Simulation summary

the product complex of the gas-phase ligand exchange InH2(CH3) + BH3 → InH3 + BH2CH3, singlet
functional: PW6B95-D3(BJ)//ωB97X-D3(BJ)
remark: not checked against measurements
ΔH(298 K) relative to separated reactants: -145.3 kJ/mol

diamond(111) bearing one H atom on each of its top C atoms, etch step (*C)3CH + HCl(g) → (*C)3CCl + H2(g) (HCl replacing H), computational cell spanning 0.88 nm² in the surface plane
functional: HSE06-D3(BJ)//r²SCAN+rVV10 with a CCSD(T) cluster correction
remark: r2SCAN+rVV10 missed its lab check on barriers; the saddle may be that of another motion
activation barrier relative to the adsorbed reactants: 3.51 eV
ETS (relative to separated reactants): 3.37 eV
reverse barrier height measured from the adsorbed product state: 2.78 eV
overall energy barrier (largest increase from any state to a subsequent one, including desorption): 3.51 eV

amorphous In-Ga-Zn oxide (In:Ga:Zn = 1:1:2), In atom (with a share of the trapped electrons; neighbours O at 2.16, 2.18, 2.19 and 2.38 Å; nearest metal In at 2.86 Å; 2.07 Å from the defect) at an O vacancy with one H 3.1 Å away (charge -1; as H on metal; the missing O was bonded to 1 In, 1 Ga and 2 Zn; the metals nearest to the vacant site are In at 1.7 Å, In at 2.1 Å, Zn at 2.2 Å, Ga at 2.7 Å and Zn at 3.2 Å)
functional: r²SCAN ΔSCF
remark: not checked against measurements; a learned potential made the glass; metals trap two of the electrons, and in HSE06 such forms are almost never as stable as charge +1; includes a lasting rearrangement of the glass; without the cell's charged background, about 0.2 eV higher per unit of positive charge
In 3d XPS binding energy shift vs. the mean over In atoms in the defect-free film: -0.34 eV

a shorted capacitor of wurtzite AlN (0001) between IrAl(110) electrodes, 8 cation planes thick, CsCl-type IrAl strained to fit the film, abrupt single-domain model, polarized from bottom to top, with one N moved from the film's outermost layer into the electrode at the bottom interface, one per 83 Å², neutral cell, planes counted from the interface that the polarization points away from
functional: r²SCAN+rVV10
remark: not checked against measurements; the electrode is strained by up to 5.8%; an electrode reconstructed; the defect may be spread over several sites
defect-induced band-edge shift in cation plane 1 (referenced to EF): -0.28 eV
defect-induced band-edge shift in cation plane 2 (referenced to EF): -0.32 eV
defect-induced band-edge shift in cation plane 3 (referenced to EF): -0.26 eV
defect-induced band-edge shift in cation plane 4 (referenced to EF): -0.21 eV
defect-induced band-edge shift in cation plane 5 (referenced to EF): -0.15 eV
defect-induced band-edge shift in cation plane 6 (referenced to EF): -0.10 eV

bare 4H-SiC(11-20), surface C atom (bonded to 3 Si, and to B of the adsorbate; 0.1 Å above the adsorbate-free surface's top heavy atom) beside reacted BCl3 (split into BCl2 (on C and Si) and Cl (on Si)), coverage 0.93 per nm²
functional: r²SCAN ΔSCF on r²SCAN+rVV10 geometries
remark: its lab check passed, but had no case like this; other products may be lower
C 1s binding energy (referenced to the vacuum level of the adsorbate-free surface, calibrated to one measured line): 288.86 eV
C 1s relative binding energy (substrate line set to zero): 1.05 eV
C 1s core-level shift excluding final-state screening, relative to the same line of the substrate: 0.84 eV
core-hole screening contribution to the C 1s BE shift relative to the substrate signal: 0.21 eV

cubic BAs, H interstitial, charge +1, Cs symmetry, local vibrational mode: the 3rd highest of 3, in a phonon gap
functional: r²SCAN
remark: its lab check passed, but had no case like this; less sure, as it changed much with one k-point
mode frequency (harmonic): 370 cm^-1
harmonic frequency with the defect's H replaced by D: 340 cm^-1
ω_harm (¹¹B → ¹⁰B at one B site 1.26 Å from the defect H): 379 cm^-1

MgZnO2 (Pmc21) with Ga on 12.5% of the Mg sites (2.6×10²¹ cm⁻³), ordered alloy, periodic array of neutral dopants, at the undoped r2SCAN lattice, no spin-orbit coupling
functional: HSE06 on r²SCAN geometries
remark: not checked against measurements
Fermi energy referenced to the CBM (RBA, dopant-free host, same electron density): 1.589 eV
N(EF) of the undoped host with rigid bands filled to the same electron concentration: 3.3e+21 per eV per cm³

the reaction SiH3CH3* → CH3* + SiH3* on Si-terminated PtSi(011) (axes b < a < c) precovered with 4.4 PF3 per nm², 1.58 nm² cell
functional: harmonic transition-state theory on RPBE//rev-vdW-DF2
remark: counts from the reactant's rearranged layer; the search may have missed a lower arrangement of the layer
log10 of the reactive sticking coefficient at 300 °C, neglecting site blocking by the layer: -21.8